Calculated properties

* In2CO [R3m]: DFT-PBE lattice constant a 3.677 Å, lattice constant c 17.55 Å
* AsBr2RbSn2 [P-6m2, no. 187], tellurium substitutional on bromine (TeBr), 1 in 8: DFT-r2SCAN (remark: doubtful) substitution energy 1.34 eV